{"formula": "Sr2Cu2MgO2Se2", "sg": "I4/mmm", "case": "at a pressure of 16 GPa", "xc": "HSE", "computed band gap [eV]": 3.08}
{"formula": "Ir2Co3PtAl2", "sg": "Pmmm", "case": "ε_biax = +1% in the (001) plane", "xc": "r²SCAN", "distance from iridium to the furthest atom in its first coordination sphere [angstrom]": 2.736, "lattice strain perpendicular to the (001) planes [%]": -1.212}
{"formula": "Cs2LaYO4", "sg": "P2/m", "xc": "SCAN+rVV10", "average volume per atom [Å³ per atom]": 19.6}
{"formula": "Cd3Zn2STe4", "sg": "Cm", "case": "at a pressure of 3 GPa", "xc": "r²SCAN", "effective mass of electrons [m₀]": 0.12}
{"formula": "PtPd2Al", "sg": "Fmmm", "xc": "r²SCAN", "electronic density of states near the Fermi level (within about 0.4 eV) [states/eV per atom]": 0.551}
{"formula": "In6PAs5", "sg": "C222", "xc": "r²SCAN", "distance from indium to the furthest atom in its first coordination sphere [angstrom]": 2.646}
{"formula": "Hf9Pd11", "sg": "I4/m", "xc": "MACE-MPA-0 (machine-learned potential)", "average volume per atom [Å³ per atom]": 18.2}
{"formula": "strontium fluorotitanate (SrTiF6)", "sg": "R-3m", "xc": "r²SCAN", "Debye temperature from elastic constants [K]": 346.1}
{"formula": "Zn2PN3", "sg": "Cmce", "xc": "HSE", "lowest photon energy hν with α ≥ 10 μm⁻¹ [eV]": 4.702, "R at 589 nm [%]": 16.38, "index of refraction at 589 nm": 2.360, "optical constant k at λ = 589 nm": 0.000, "index of refraction at 193 nm": 2.768, "optical constant k at λ = 193 nm": 0.869}
{"formula": "AuNiSn", "sg": "P-62m", "case": "ε_biax = +1.6% in the (11-20) plane", "xc": "LDA", "electronic density of states near the Fermi level (within about 0.2 eV) [states/eV per atom]": 0.585}
{"formula": "RhAl3", "sg": "P63/mmc", "xc": "SCAN", "electronic density of states near the Fermi level (within about 0.2 eV) [states/eV per atom]": 0.199}
{"formula": "Ge4Si7C", "sg": "P3m1", "case": "ε_biax = +0.75% in the (0001) plane", "xc": "HISS", "computed band gap [eV]": 0.18}
{"formula": "Sr3GeO", "sg": "Pnma", "case": "+1.5% equibiaxial strain in (001), other strain components zero", "xc": "r²SCAN", "computed direct band gap [eV]": 0.698}
{"formula": "V7InN2", "sg": "P4/mmm", "xc": "r²SCAN", "remark": "doubtful: it includes the strain energy of another functional's geometry", "E_form [eV atom⁻¹]": -0.56}
{"formula": "Au3Cu", "sg": "Pmmn", "xc": "HSE", "electronic density of states near the Fermi level (within about 0.2 eV) [states/eV per atom]": 0.237}
{"formula": "B4BiAsSb2", "sg": "Amm2", "xc": "HSE", "computed band gap [eV]": 1.10}